Within r²SCAN, the (0001) surface of TiVB4 (space group P6/mmm) is found to have a surface energy γ of 3.85 J/m^2. Within r²SCANh, the scandium vanadium oxide ScV2O6 (space group Cm, monoclinic) is found to have a theoretical energy band gap of 1.35 eV. Gd3CuO6 (space group Cmmm) was studied in r²SCAN+U, where its lowest optical phonon frequency at Γ equals -55 1/cm. Tb2NiIr intermetallic (space group P2_1/m, monoclinic) was studied in r²SCAN, where its volume per atom equals 20.7 Å³/atom.